Simulation summary

Q: What does r2SCAN give for CuGa<sub>5</sub>O<sub>8</sub> (F-43m) (evaluated at temperature T = 600 K)?
A: The frequency at 50% cumulative lattice thermal conductivity for 100 nm grains is 90 cm^-1 and the frequency at 90% cumulative lattice thermal conductivity for 100 nm grains is 373 cm^-1.

Task: estimate the r2SCAN result for GdMoN3 (C2/c) (at 300 K).
Answer: frequency at 50% cumulative lattice thermal conductivity for 100 nm grains 63 cm^-1 and frequency at 90% cumulative lattice thermal conductivity for 100 nm grains 210 cm^-1

Task: estimate the r2SCAN+U result for SnNbMoO<sub>6</sub> (P4<sub>2</sub>nm) (evaluated at temperature T = 600 K).
Answer: frequency at 50% cumulative lattice thermal conductivity for 100 nm grains 105 cm^-1 and frequency at 90% cumulative lattice thermal conductivity for 100 nm grains 243 cm^-1

Task: estimate the r2SCAN result for Bi2ZnO6 (P-31m) (at 300 K).
Answer: frequency at 50% cumulative lattice thermal conductivity for 100 nm grains 72 cm^-1 and frequency at 90% cumulative lattice thermal conductivity for 100 nm grains 338 cm^-1

Task: estimate the r2SCAN result for Pd(BF<sub>4</sub>)F (P4/n) (evaluated at temperature T = 300 K).
Answer: frequency at 50% cumulative lattice thermal conductivity for 100 nm grains 59 cm^-1 and frequency at 90% cumulative lattice thermal conductivity for 100 nm grains 198 cm^-1

Q: What does r2SCAN+rVV10 give for Ba<sub>2</sub>OI<sub>2</sub> (Ibam) (evaluated at temperature T = 600 K)?
A: The frequency at 50% cumulative lattice thermal conductivity for 100 nm grains is 35 cm^-1 and the frequency at 90% cumulative lattice thermal conductivity for 100 nm grains is 291 cm^-1.

Task: estimate the r2SCAN result for BaLaBS<sub>4</sub> (P2<sub>1</sub>/m) (evaluated at temperature T = 300 K).
Answer: frequency at 50% cumulative lattice thermal conductivity for 100 nm grains 40 cm^-1 and frequency at 90% cumulative lattice thermal conductivity for 100 nm grains 200 cm^-1

Task: estimate the r2SCAN result for InPO<sub>4</sub> (I4<sub>1</sub>/amd) (evaluated at temperature T = 600 K).
Answer: frequency at 50% cumulative lattice thermal conductivity for 100 nm grains 100 cm^-1 and frequency at 90% cumulative lattice thermal conductivity for 100 nm grains 356 cm^-1

Task: estimate the r2SCAN+rVV10 result for Ca<sub>2</sub>LaInSe<sub>4</sub> (P2/m) (evaluated at temperature T = 300 K) (remark: These force constants put the top of the spectrum at 230 cm⁻¹, where frozen waves give 243, so the fit is doubtful).
Answer: frequency at 50% cumulative lattice thermal conductivity for 100 nm grains 49 cm^-1 and frequency at 90% cumulative lattice thermal conductivity for 100 nm grains 122 cm^-1

Task: estimate the r2SCAN result for ErCu3O2(SeO3)2Cl (Pmmn) (at 300 K).
Answer: frequency at 50% cumulative lattice thermal conductivity for 100 nm grains 90 cm^-1 and frequency at 90% cumulative lattice thermal conductivity for 100 nm grains 330 cm^-1

Task: estimate the r2SCAN+U result for FePdPt<sub>2</sub>O<sub>6</sub> (Cmmm) (evaluated at temperature T = 300 K).
Answer: frequency at 50% cumulative lattice thermal conductivity for 100 nm grains 116 cm^-1 and frequency at 90% cumulative lattice thermal conductivity for 100 nm grains 254 cm^-1

Q: What does r2SCAN give for AlSiP (P3m1) (evaluated at temperature T = 300 K)?
A: The frequency at 50% cumulative lattice thermal conductivity for 100 nm grains is 154 cm^-1 and the frequency at 90% cumulative lattice thermal conductivity for 100 nm grains is 283 cm^-1.

Task: estimate the r2SCAN result for ScAlO3 (R-3) (at 600 K).
Answer: frequency at 50% cumulative lattice thermal conductivity for 100 nm grains 139 cm^-1 and frequency at 90% cumulative lattice thermal conductivity for 100 nm grains 390 cm^-1

Task: estimate the r2SCAN result for ZnRuTeO6 (P42nm) (at 600 K).
Answer: frequency at 50% cumulative lattice thermal conductivity for 100 nm grains 99 cm^-1 and frequency at 90% cumulative lattice thermal conductivity for 100 nm grains 222 cm^-1

Q: What does r2SCAN give for Zr2FePtSb2 (I-42d) (at 600 K)?
A: The frequency at 50% cumulative lattice thermal conductivity for 100 nm grains is 71 cm^-1 and the frequency at 90% cumulative lattice thermal conductivity for 100 nm grains is 178 cm^-1.

Q: What does r2SCAN give for Ba<sub>2</sub>BiAlO<sub>6</sub> (Fm-3m) (evaluated at temperature T = 600 K)?
A: The frequency at 50% cumulative lattice thermal conductivity for 100 nm grains is 85 cm^-1 and the frequency at 90% cumulative lattice thermal conductivity for 100 nm grains is 318 cm^-1.